{"formula": "Zn5Ga4Al", "sg": "P4/mmm", "xc": "r2SCAN meta-GGA", "spin polarisation of the current, negative for the minority spin [%]": 0.00, "lowest plasma frequency of any direction [eV]": 9.49, "highest plasma frequency of any direction [eV]": 11.27, "resistivity times mean free path [10⁻¹⁶ Ω m²]": 6.8, "resistivity times mean free path, along the best axis [10⁻¹⁶ Ω m²]": 6.2, "resistivity times mean free path, along the worst axis [10⁻¹⁶ Ω m²]": 8.5}
{"formula": "Y3ZrN4", "sg": "Cmmm", "xc": "r2SCAN meta-GGA", "spin polarisation of the current, negative for the minority spin [%]": 0.00, "lowest plasma frequency of any direction [eV]": 4.67, "highest plasma frequency of any direction [eV]": 5.02, "resistivity times mean free path [10⁻¹⁶ Ω m²]": 19.2, "resistivity times mean free path, along the best axis [10⁻¹⁶ Ω m²]": 18.3, "resistivity times mean free path, along the worst axis [10⁻¹⁶ Ω m²]": 20.6}
{"formula": "LiHf2S4", "sg": "Fd-3m", "xc": "r2SCAN meta-GGA", "spin polarisation of the current, negative for the minority spin [%]": 0.00, "lowest plasma frequency of any direction [eV]": 2.81, "highest plasma frequency of any direction [eV]": 2.81, "resistivity times mean free path [10⁻¹⁶ Ω m²]": 23.2, "resistivity times mean free path, along the best axis [10⁻¹⁶ Ω m²]": 23.2, "resistivity times mean free path, along the worst axis [10⁻¹⁶ Ω m²]": 23.2}
{"formula": "SnIn", "sg": "P4/mmm, #123", "xc": "r2SCAN+rVV10", "spin polarisation of the current, negative for the minority spin [%]": 0.00, "root-mean-square Fermi velocity [10⁵ m/s]": 15.29, "lowest plasma frequency of any direction [eV]": 9.64, "resistivity times mean free path [10⁻¹⁶ Ω m²]": 7.2, "resistivity times mean free path, along the best axis [10⁻¹⁶ Ω m²]": 6.7, "resistivity times mean free path, along the worst axis [10⁻¹⁶ Ω m²]": 8.2}
{"formula": "ScTe", "sg": "Fm-3m, #225", "xc": "r2SCAN+rVV10", "spin polarisation of the current, negative for the minority spin [%]": 0.00, "root-mean-square Fermi velocity [10⁵ m/s]": 5.98, "lowest plasma frequency of any direction [eV]": 5.19, "resistivity times mean free path [10⁻¹⁶ Ω m²]": 11.3, "resistivity times mean free path, along the best axis [10⁻¹⁶ Ω m²]": 11.3, "resistivity times mean free path, along the worst axis [10⁻¹⁶ Ω m²]": 11.3}
{"formula": "Ge4S5", "sg": "P-3m1, #164", "xc": "r2SCAN+rVV10", "spin polarisation of the current, negative for the minority spin [%]": 0.00, "root-mean-square Fermi velocity [10⁵ m/s]": 4.42, "lowest plasma frequency of any direction [eV]": 2.13, "resistivity times mean free path [10⁻¹⁶ Ω m²]": 30.4, "resistivity times mean free path, along the best axis [10⁻¹⁶ Ω m²]": 25.6, "resistivity times mean free path, along the worst axis [10⁻¹⁶ Ω m²]": 48.6}
{"formula": "epsilon-Cu15Si4", "xc": "r2SCAN meta-GGA", "spin polarisation of the current, negative for the minority spin [%]": 0.00, "lowest plasma frequency of any direction [eV]": 4.16, "highest plasma frequency of any direction [eV]": 4.16, "resistivity times mean free path [10⁻¹⁶ Ω m²]": 19.0, "resistivity times mean free path, along the best axis [10⁻¹⁶ Ω m²]": 19.0, "resistivity times mean free path, along the worst axis [10⁻¹⁶ Ω m²]": 19.0}
{"formula": "Hg3Ag", "sg": "Pm-3m, #221", "xc": "r2SCAN meta-GGA", "spin polarisation of the current, negative for the minority spin [%]": 0.00, "lowest plasma frequency of any direction [eV]": 7.55, "highest plasma frequency of any direction [eV]": 7.55, "resistivity times mean free path [10⁻¹⁶ Ω m²]": 10.5, "resistivity times mean free path, along the best axis [10⁻¹⁶ Ω m²]": 10.5, "resistivity times mean free path, along the worst axis [10⁻¹⁶ Ω m²]": 10.5}
{"formula": "Ag5Te4", "sg": "Pmm2", "xc": "r2SCAN meta-GGA", "spin polarisation of the current, negative for the minority spin [%]": 0.00, "lowest plasma frequency of any direction [eV]": 2.72, "highest plasma frequency of any direction [eV]": 3.93, "resistivity times mean free path [10⁻¹⁶ Ω m²]": 20.4, "resistivity times mean free path, along the best axis [10⁻¹⁶ Ω m²]": 16.5, "resistivity times mean free path, along the worst axis [10⁻¹⁶ Ω m²]": 31.7}
{"formula": "Pb3Sc", "sg": "Pm-3m, #221", "xc": "r2SCAN meta-GGA", "spin polarisation of the current, negative for the minority spin [%]": 0.00, "lowest plasma frequency of any direction [eV]": 6.58, "highest plasma frequency of any direction [eV]": 6.58, "resistivity times mean free path [10⁻¹⁶ Ω m²]": 10.1, "resistivity times mean free path, along the best axis [10⁻¹⁶ Ω m²]": 10.1, "resistivity times mean free path, along the worst axis [10⁻¹⁶ Ω m²]": 10.1}
{"formula": "CuSe", "sg": "F-43m, #216", "xc": "r2SCAN meta-GGA", "spin polarisation of the current, negative for the minority spin [%]": 0.00, "lowest plasma frequency of any direction [eV]": 5.82, "highest plasma frequency of any direction [eV]": 5.82, "resistivity times mean free path [10⁻¹⁶ Ω m²]": 8.6, "resistivity times mean free path, along the best axis [10⁻¹⁶ Ω m²]": 8.6, "resistivity times mean free path, along the worst axis [10⁻¹⁶ Ω m²]": 8.6}
{"formula": "Pd3Sb2Te2", "sg": "R-3m, #166", "xc": "r2SCAN meta-GGA", "spin polarisation of the current, negative for the minority spin [%]": 0.00, "lowest plasma frequency of any direction [eV]": 2.69, "highest plasma frequency of any direction [eV]": 4.30, "resistivity times mean free path [10⁻¹⁶ Ω m²]": 18.9, "resistivity times mean free path, along the best axis [10⁻¹⁶ Ω m²]": 15.6, "resistivity times mean free path, along the worst axis [10⁻¹⁶ Ω m²]": 32.9}
{"formula": "MnHf3", "sg": "Cmcm, #63", "xc": "r2SCAN meta-GGA", "spin polarisation of the current, negative for the minority spin [%]": 0.00, "lowest plasma frequency of any direction [eV]": 1.56, "highest plasma frequency of any direction [eV]": 2.99, "resistivity times mean free path [10⁻¹⁶ Ω m²]": 26.0, "resistivity times mean free path, along the best axis [10⁻¹⁶ Ω m²]": 15.0, "resistivity times mean free path, along the worst axis [10⁻¹⁶ Ω m²]": 41.2}
{"formula": "WTiO4", "sg": "C2/m, #12", "xc": "r2SCAN+rVV10", "spin polarisation of the current, negative for the minority spin [%]": 0.00, "root-mean-square Fermi velocity [10⁵ m/s]": 2.13, "lowest plasma frequency of any direction [eV]": 1.48, "resistivity times mean free path [10⁻¹⁶ Ω m²]": 36.5, "resistivity times mean free path, along the best axis [10⁻¹⁶ Ω m²]": 27.6, "resistivity times mean free path, along the worst axis [10⁻¹⁶ Ω m²]": 44.8}
{"formula": "Au3Ag2Cu", "sg": "P4/mmm, #123", "xc": "r2SCAN meta-GGA", "spin polarisation of the current, negative for the minority spin [%]": 0.00, "lowest plasma frequency of any direction [eV]": 7.83, "highest plasma frequency of any direction [eV]": 8.60, "resistivity times mean free path [10⁻¹⁶ Ω m²]": 9.2, "resistivity times mean free path, along the best axis [10⁻¹⁶ Ω m²]": 8.6, "resistivity times mean free path, along the worst axis [10⁻¹⁶ Ω m²]": 11.0}
{"formula": "Mg2SbN", "sg": "P2/m", "xc": "r2SCAN meta-GGA", "spin polarisation of the current, negative for the minority spin [%]": 0.00, "highest plasma frequency of any direction [eV]": 7.58, "resistivity times mean free path [10⁻¹⁶ Ω m²]": 20.9, "resistivity times mean free path, along the best axis [10⁻¹⁶ Ω m²]": 13.7, "root-mean-square Fermi velocity [10⁵ m/s]": 14.38, "plasma frequency along a [eV]": 7.58}
{"formula": "Sn4SbTe7", "sg": "P-3m1, #164", "xc": "r2SCAN+rVV10", "spin polarisation of the current, negative for the minority spin [%]": 0.00, "root-mean-square Fermi velocity [10⁵ m/s]": 4.27, "lowest plasma frequency of any direction [eV]": 2.08, "resistivity times mean free path [10⁻¹⁶ Ω m²]": 35.0, "resistivity times mean free path, along the best axis [10⁻¹⁶ Ω m²]": 31.1, "resistivity times mean free path, along the worst axis [10⁻¹⁶ Ω m²]": 46.8}
{"formula": "ReSi2", "sg": "I4/mmm, #139", "xc": "r2SCAN meta-GGA", "spin polarisation of the current, negative for the minority spin [%]": 0.00, "lowest plasma frequency of any direction [eV]": 5.37, "highest plasma frequency of any direction [eV]": 8.19, "resistivity times mean free path [10⁻¹⁶ Ω m²]": 9.0, "resistivity times mean free path, along the best axis [10⁻¹⁶ Ω m²]": 6.1, "resistivity times mean free path, along the worst axis [10⁻¹⁶ Ω m²]": 11.8}
{"formula": "hexagonal Sb2Te", "xc": "r2SCAN+rVV10", "spin polarisation of the current, negative for the minority spin [%]": 0.00, "root-mean-square Fermi velocity [10⁵ m/s]": 5.60, "lowest plasma frequency of any direction [eV]": 0.66, "resistivity times mean free path [10⁻¹⁶ Ω m²]": 245.3, "resistivity times mean free path, along the best axis [10⁻¹⁶ Ω m²]": 186.0, "resistivity times mean free path, along the worst axis [10⁻¹⁶ Ω m²]": 677.1}
{"formula": "Y2TeSe", "sg": "R-3m, #166", "xc": "r2SCAN+rVV10", "spin polarisation of the current, negative for the minority spin [%]": 0.00, "root-mean-square Fermi velocity [10⁵ m/s]": 5.51, "lowest plasma frequency of any direction [eV]": 2.08, "resistivity times mean free path [10⁻¹⁶ Ω m²]": 27.2, "resistivity times mean free path, along the best axis [10⁻¹⁶ Ω m²]": 21.5, "resistivity times mean free path, along the worst axis [10⁻¹⁶ Ω m²]": 57.3}
{"formula": "Nb2O3F3", "sg": "C2/c, #15", "xc": "r2SCAN+rVV10", "spin polarisation of the current, negative for the minority spin [%]": 0.00, "root-mean-square Fermi velocity [10⁵ m/s]": 4.15, "lowest plasma frequency of any direction [eV]": 2.99, "resistivity times mean free path [10⁻¹⁶ Ω m²]": 20.4, "resistivity times mean free path, along the best axis [10⁻¹⁶ Ω m²]": 18.0, "resistivity times mean free path, along the worst axis [10⁻¹⁶ Ω m²]": 22.2}
{"formula": "Ti3CsTe3", "sg": "P6_3/m, #176", "xc": "r2SCAN+rVV10", "spin polarisation of the current, negative for the minority spin [%]": 100, "root-mean-square Fermi velocity [10⁵ m/s]": 2.37, "lowest plasma frequency of any direction [eV]": 0.53, "resistivity times mean free path [10⁻¹⁶ Ω m²]": 92.5, "resistivity times mean free path, along the best axis [10⁻¹⁶ Ω m²]": 40.5, "resistivity times mean free path, along the worst axis [10⁻¹⁶ Ω m²]": 257.9}
{"formula": "Sn3Sb4", "sg": "R-3m, #166", "xc": "r2SCAN meta-GGA", "spin polarisation of the current, negative for the minority spin [%]": 0.00, "lowest plasma frequency of any direction [eV]": 4.39, "highest plasma frequency of any direction [eV]": 4.65, "resistivity times mean free path [10⁻¹⁶ Ω m²]": 22.2, "resistivity times mean free path, along the best axis [10⁻¹⁶ Ω m²]": 20.7, "resistivity times mean free path, along the worst axis [10⁻¹⁶ Ω m²]": 23.0}
{"formula": "Po2Te3", "sg": "R-3m", "xc": "r2SCAN+rVV10", "spin polarisation of the current, negative for the minority spin [%]": 0.00, "root-mean-square Fermi velocity [10⁵ m/s]": 14.47, "lowest plasma frequency of any direction [eV]": 8.05, "resistivity times mean free path [10⁻¹⁶ Ω m²]": 8.4, "resistivity times mean free path, along the best axis [10⁻¹⁶ Ω m²]": 7.5, "resistivity times mean free path, along the worst axis [10⁻¹⁶ Ω m²]": 10.8}
{"formula": "Ba3P", "sg": "P-31m, #162", "xc": "r2SCAN+rVV10", "spin polarisation of the current, negative for the minority spin [%]": 0.00, "root-mean-square Fermi velocity [10⁵ m/s]": 2.64, "lowest plasma frequency of any direction [eV]": 1.76, "resistivity times mean free path [10⁻¹⁶ Ω m²]": 38.5, "resistivity times mean free path, along the best axis [10⁻¹⁶ Ω m²]": 38.4, "resistivity times mean free path, along the worst axis [10⁻¹⁶ Ω m²]": 38.7}
{"formula": "tetragonal WSi2", "xc": "r2SCAN meta-GGA", "spin polarisation of the current, negative for the minority spin [%]": 0.00, "lowest plasma frequency of any direction [eV]": 2.62, "highest plasma frequency of any direction [eV]": 2.95, "resistivity times mean free path [10⁻¹⁶ Ω m²]": 51.5, "resistivity times mean free path, along the best axis [10⁻¹⁶ Ω m²]": 45.4, "resistivity times mean free path, along the worst axis [10⁻¹⁶ Ω m²]": 55.3}
{"formula": "NbKO2F", "sg": "P4/mmm, #123", "xc": "r2SCAN meta-GGA", "spin polarisation of the current, negative for the minority spin [%]": 0.00, "lowest plasma frequency of any direction [eV]": 0.13, "highest plasma frequency of any direction [eV]": 4.46, "resistivity times mean free path [10⁻¹⁶ Ω m²]": 25.9, "resistivity times mean free path, along the best axis [10⁻¹⁶ Ω m²]": 17.3, "root-mean-square Fermi velocity [10⁵ m/s]": 6.83}
{"formula": "Sc2PS", "sg": "P4/mmm", "xc": "r2SCAN meta-GGA", "spin polarisation of the current, negative for the minority spin [%]": 0.00, "lowest plasma frequency of any direction [eV]": 4.89, "highest plasma frequency of any direction [eV]": 5.14, "resistivity times mean free path [10⁻¹⁶ Ω m²]": 14.4, "resistivity times mean free path, along the best axis [10⁻¹⁶ Ω m²]": 14.2, "resistivity times mean free path, along the worst axis [10⁻¹⁶ Ω m²]": 14.6}
{"formula": "GaAl4", "sg": "P-3m1", "xc": "r2SCAN meta-GGA", "spin polarisation of the current, negative for the minority spin [%]": 0.00, "lowest plasma frequency of any direction [eV]": 9.62, "highest plasma frequency of any direction [eV]": 10.08, "resistivity times mean free path [10⁻¹⁶ Ω m²]": 6.9, "resistivity times mean free path, along the best axis [10⁻¹⁶ Ω m²]": 6.6, "resistivity times mean free path, along the worst axis [10⁻¹⁶ Ω m²]": 7.6}
{"formula": "Ta2Ti2SrBa2NaO12", "sg": "P-4m2, #115", "xc": "r2SCAN meta-GGA", "spin polarisation of the current, negative for the minority spin [%]": 0.00, "lowest plasma frequency of any direction [eV]": 2.52, "highest plasma frequency of any direction [eV]": 2.54, "resistivity times mean free path [10⁻¹⁶ Ω m²]": 30.3, "resistivity times mean free path, along the best axis [10⁻¹⁶ Ω m²]": 30.2, "resistivity times mean free path, along the worst axis [10⁻¹⁶ Ω m²]": 30.4}
{"formula": "HfSc2MgDy6Se11S3", "sg": "P2/m, #10", "xc": "r2SCAN+rVV10", "spin polarisation of the current, negative for the minority spin [%]": 0.00, "root-mean-square Fermi velocity [10⁵ m/s]": 5.31, "lowest plasma frequency of any direction [eV]": 0.26, "resistivity times mean free path [10⁻¹⁶ Ω m²]": 92.4, "resistivity times mean free path, along the best axis [10⁻¹⁶ Ω m²]": 31.7, "highest plasma frequency [eV]": 2.89}
{"formula": "CoNbGe", "sg": "Pnma, #62", "xc": "r2SCAN meta-GGA", "spin polarisation of the current, negative for the minority spin [%]": 0.00, "lowest plasma frequency of any direction [eV]": 1.31, "highest plasma frequency of any direction [eV]": 1.78, "resistivity times mean free path [10⁻¹⁶ Ω m²]": 45.2, "resistivity times mean free path, along the best axis [10⁻¹⁶ Ω m²]": 35.5, "resistivity times mean free path, along the worst axis [10⁻¹⁶ Ω m²]": 56.7}